(010) monoclinic NaOH surface [P2<sub>1</sub>/m, monoclinic], 8.4 Å film | PBE+D3 | electron affinity: 1.11 eV
InSb, (10-10)-oriented film, about 12 Å thick, with P for the outermost Sb | DFT (PBEsol) | electron affinity: 4.55 eV